Calculated properties

PBEsol on r2SCAN geometries gives Mn diffusion by exchange with a vacancy in NbN (P-6m2) (on Nb's site, paired with a vacancy of Nb, rich limits set by the pure elements or spontaneous vacancies, ignoring other compounds) (remark: the same calculation in r2SCAN missed its lab check; diffusion in real samples may be far faster) a Nb-rich activation energy for diffusion via equilibrium vacancies of 6.29 eV and a N-rich activation energy for diffusion via equilibrium vacancies of 3.63 eV. HSE06 ΔSCF on r2SCAN+rVV10 geometries predicts that a C atom (bonded to 2 H, O and C) of intact adsorbed EtOH on (-111)-oriented monoclinic HfO2 with a hydroxylated surface holding 2.3 terminal OH, 2.3 bridged OH and 2.3 H2O per square nanometre (coverage 0.76 per nm²) (remark: its lab check passed, but had no case like this) has a C 1s core-level binding energy (CLBE, from the surface's pre-adsorption vacuum level, aligned to one measured peak) of 292.04 eV.